Simulation summary

interface of In<sub>x</sub>Al<sub>1−x</sub>N (x = 0.3125) with Al<sub>x</sub>Ga<sub>1−x</sub>N (x = 0.25) (substrate: GaN(10−10)) | HSE06 + spin-orbit coupling (remark: the electron barrier from the first layer into the second missed its lab check) | computed E<sub>g</sub>(In<sub>0.3125</sub>Al<sub>0.6875</sub>N): 3.229 eV